DFT results

- intermediate IM2 in the attack of H3PO4 on AlCl2(H2O)-PH2 (a molecular model of AlP) leading to Al–P cleavage in water, 3 further explicit waters, etchant at 1 mol/L, a path on which the metal first binds the new group; at this point: with the bond whole and a new group other than water on the metal: ωB97M-V/SMD//B3LYP-D4 Al-P Wiberg bond order (bond to the leaving group) 0.50, IAO-derived charge of the aluminum center 1.07 e, intrinsic atomic orbital (IAO) charge of the departing phosphorus 0.24 e